Simulation summary

## LiTaO₃ (lithium tantalate) [R3c, No. 161], LiNbO3-type structure, in tension along [0001], other stresses relaxed
RPBE results
remark: past the first instability in r2SCAN
true stress in tension at 15% strain: 21.7 GPa
true stress in tension at 17.5% strain: 22.2 GPa
true stress in tension at 20% strain: 22.0 GPa
true stress in tension at 22.5% strain: 21.4 GPa

## C-alloyed polar Pca2₁ Hf₀.₅Zr₀.₅O₂ with C on 3.12% of cation sites, stress-free, one quasi-random Zr16Hf15CO64 cell, uniform polarization reversal with oxygen crossing the cation planes, through Pbcm
DFT-PBEsol results
remark: not checked against measurements
transition-state energy for polarization switching, relative to the initial polar state: 210.7 meV per formula unit
energy of the switched state relative to the initial state, with the dopant sites unchanged: 0.2 meV per formula unit
half the switched polarization along c: 69.3 μC cm⁻²

## amorphous Al₂O₃ surface bearing 7.2 OH groups per nm², reaction O-H* + RuCpEt(CO)2 → O-Ru(C5H5)(CO)2* + C2H6 (RuCpEt(CO)2 = dicarbonyl(cyclopentadienyl)(ethyl)ruthenium), 1.11 nm² cell
r2SCAN+rVV10 results
remark: this method missed its lab check on barriers; one patch of a glass that a learned potential made; the saddle may be that of another motion; the slab has a lower form
apparent activation energy relative to the separated reactants: 0.80 eV

## NH₂/NH-terminated amorphous Si₃N₄ (4.3 NH₂/nm², 4.3 NH/nm²), reaction N-H* + HfCp(NMe2)3 → N-Hf(C5H5)(NMe2)2* + HNMe2 (HfCp(NMe2)3 = (cyclopentadienyl)tris(dimethylamido)hafnium) at a full inhibitor layer of trichloro(propyl)silane (bound by Si(nPr)Cl3 + H* → SiC3H7Cl2* + HCl; 2.6 per nm²), less one molecule per cell,, 1.16 nm² cell
HSE06-D3(BJ)//r2SCAN+rVV10 results
remark: not checked against measurements; its edge-sharing tetrahedra may be unusually reactive; one patch of a glass that a learned potential made; the slab has a lower form
apparent activation energy relative to the separated reactants: 0.91 eV
surface reaction barrier starting from the adsorbed state: 1.70 eV
shift of the transition-state energy by the inhibitor, inhibited less uninhibited surface, each at its best site: 1.50 eV
reaction energy before product desorption, relative to the separated reactants: 0.90 eV
overall energy change of reaction from isolated reactants to isolated products: 0.32 eV

## silanol-terminated SiO₂(101) in the α-cristobalite structure, αOH = 4.9 OH/nm² (single silanols only), reaction O-HfCl(OH)2* + H2O → O-Hf(OH)3* + HCl (co-reactant's ligand exchange; following O-H* + HfCl4 → O-HfCl3* + HCl and then O-HfCl3* + H2O → O-HfCl2(OH)* + HCl and then O-HfCl2(OH)* + H2O → O-HfCl(OH)2* + HCl; the grafted Hf is bonded to one O and one OH of the surface), 1.63 nm² cell
ωB97M-V//r2SCAN+rVV10 results
remark: not checked against measurements
pre-reaction adsorption energy, negative when bound: -0.80 eV
reaction energy after desorption of the gaseous product, relative to the separated reactants: 0.38 eV
energy of the adsorbed products relative to the separated reactants, before desorption: 0.07 eV
energy needed to release the adsorbed product into the gas phase: 0.31 eV

## Al₃Ir [P6₃/mmc, No. 194], Ir-on-Al antisite (IrAl), the 2b Al site
LAK + defect scattering theory results
remark: not checked against measurements; the lattice has imaginary phonons in one or more functionals
direction-averaged residual resistivity per atomic percent in the dilute limit: 116 μΩ cm per at.%

## c-boron nitride, Al–vacancy pair moving on the B sublattice, path: the lowest for long-range travel, charge -3
hybrid DFT (HSE06) results
remark: a rival form or path lies close; not checked against measurements
volume of migration, defined as +∂Em/∂p: 0.2 Å^3
biaxial strain sensitivity of the activation energy for migration, (001) plane, tension positive, signed minimum over orientations: -117 meV/%
biaxial strain sensitivity of the activation energy for migration, (001) plane, tension positive, signed maximum over orientations: 188 meV/%
smallest signed change in migration barrier per unit tensile strain over all orientations, uniaxial stress along [110]: -86 meV/%
max. dE_m/dε over orientations (uniaxial stress ∥ [110], tensile ε > 0): 108 meV/%

## IrSi (iridium monosilicide) [Pnma, No. 62], randomly distributed substitutional Si on Ir sites, 6.0 per 100 lattice sites, or 12% of the Ir sites
LDA on PBEsol geometries results
remark: a cell changed shape, which a film might not allow
DOS at EF: 0.23 states/(eV atom)